DFT results

compound; symmetry; case; functional; remark; result
indium(III) nitride; P6₃mc, #186; interstitial helium atom at an I₂-type stacking fault on (0001), charge 0; r2SCAN meta-GGA; -; "helium Bader net charge at the most energetically favourable site within the fault -0.08 e; shortest interatomic distance from He at its lowest-energy position in the fault 2.211 Å; net atomic charge of He from Bader analysis, far from the fault -0.07 e; distance between He and its closest neighboring atom, far from the fault 2.355 Å; V_rel (far from the fault) 2.9 Å3"
amorphous organosilica (SiCOH) with a quarter of its siloxane linkages replaced by Si-CH₂-Si (represented by Si₃₂C₁₆O₄₈H₃₂); -; one He atom, at one cell's lowest site, centred 2.35 Å from the nearest atom of the undisturbed glass, closest contact He to H 2.42 Å, at rest; r²SCAN+rVV10; the glass is a bond-switching model; "atoms-in-molecules (AIM) charge on helium -0.01 e; largest single-atom displacement of the glass network 0.08 Å; energy cost of deforming the glass 0.00 eV"
amorphous SiO2 with one OH group to six Si (modelled as Si36O75H6); -; one He atom, at one cell's bottleneck, in a ring of 7 Si and 7 O atoms, centred 1.98 Å from the nearest atom of the undisturbed glass, closest contact He to H 2.07 Å, at the transition state; r²SCAN+rVV10; the glass is a bond-switching model; "atoms-in-molecules (AIM) charge on helium -0.02 e; largest single-atom displacement of the glass network 0.16 Å; energy cost of deforming the glass 0.05 eV"
titanium mononitride; Fm-3m, #225; He at a vacancy trap on the Ti sublattice, He next to 6 N; r2SCAN meta-GGA; -; "partial charge on helium from Bader analysis -0.06 e; helium atomic volume V from Bader partitioning 4.8 Å3"
SiO₂ (amorphous); -; one He atom, at one cell's lowest site, centred 3.03 Å from the nearest atom of the undisturbed glass, closest contact He to O 3.04 Å, at rest; r²SCAN+rVV10; a learned potential made the glass; "atoms-in-molecules (AIM) charge on helium -0.01 e; largest single-atom displacement of the glass network 0.02 Å; energy cost of deforming the glass 0.00 eV"
amorphous Nb2O5; -; one He atom, at one cell's lowest site, centred 3.05 Å from the nearest atom of the undisturbed glass, closest contact He to O 3.06 Å, at rest; r²SCAN+rVV10; a learned potential made the glass; "atoms-in-molecules (AIM) charge on helium -0.01 e; largest single-atom displacement of the glass network 0.01 Å; energy cost of deforming the glass 0.00 eV"
amorphous Al3O3N; -; one He atom, at one cell's bottleneck, in a ring of 5 Al, 1 N and 4 O atoms, centred 1.67 Å from the nearest atom of the undisturbed glass, closest contact He to O 1.93 Å, at the transition state; r²SCAN+rVV10; a learned potential made the glass; "atoms-in-molecules (AIM) charge on helium -0.06 e; largest single-atom displacement of the glass network 0.33 Å; energy cost of deforming the glass 0.47 eV"
aluminum arsenide; F-43m, #216; interstitial He atom at an intrinsic stacking fault (ISF) on (111), charge 0; r2SCAN meta-GGA; -; "helium Bader net charge at the most energetically favourable site within the fault -0.07 e; shortest interatomic distance from He at its lowest-energy position in the fault 2.592 Å; net atomic charge of He from Bader analysis, far from the fault -0.08 e; distance between He and its closest neighboring atom, far from the fault 2.504 Å; V_rel (far from the fault) 4.0 Å3"
P2O5-SiO2 glass with an atomic ratio Si:P of 8:1 (model composition Si₃₂P₄O₇₄); -; one He atom, at one cell's lowest site, centred 2.97 Å from the nearest atom of the undisturbed glass, closest contact He to O 2.98 Å, at rest; r²SCAN+rVV10; the glass is a bond-switching model; "atoms-in-molecules (AIM) charge on helium -0.01 e; largest single-atom displacement of the glass network 0.02 Å; energy cost of deforming the glass 0.00 eV"
amorphous carbon-doped silicon oxide (SiCOH) with a methyl/Si molar ratio of one third (represented by Si₃₀C₁₀O₅₅H₃₀); -; one He atom, at one cell's lowest site, centred 3.09 Å from the nearest atom of the undisturbed glass, closest contact He to H 3.10 Å, at rest; r²SCAN+rVV10; the glass is a bond-switching model; "atoms-in-molecules (AIM) charge on helium -0.01 e; largest single-atom displacement of the glass network 0.09 Å; energy cost of deforming the glass 0.00 eV"
methylated silica glass (SiCOH) with equal numbers of methyl groups and Si atoms (simulation cell Si₂₂C₂₂O₃₃H₆₆); -; one He atom, at one cell's bottleneck, in a ring of 14 Si and 14 O atoms, centred 1.59 Å from the nearest atom of the undisturbed glass, closest contact He to H 2.17 Å, at the transition state; r²SCAN+rVV10; the glass is a bond-switching model; "atoms-in-molecules (AIM) charge on helium -0.02 e; largest single-atom displacement of the glass network 0.92 Å; energy cost of deforming the glass 0.13 eV"
Al₂SiO₅ (amorphous); -; one He atom, at one cell's bottleneck, in a ring of 4 Al, 2 Si and 6 O atoms, centred 1.73 Å from the nearest atom of the undisturbed glass, closest contact He to O 2.11 Å, at the transition state; r²SCAN+rVV10; a learned potential made the glass; "atoms-in-molecules (AIM) charge on helium -0.04 e; largest single-atom displacement of the glass network 0.39 Å; energy cost of deforming the glass 0.25 eV"